Computed values

crystal & case & functional & remark & segregation energy at the most stable site, relative to a substitutional site in bulk RuAl (negative = favorable segregation) [eV] \\
\hline
Ta substituting for Ru at the Σ3 (111)[1-10] symmetric tilt grain boundary in CsCl-type RuAl & one solute atom per 0.62 nm² & RPBE & not checked against measurements & -0.48 \\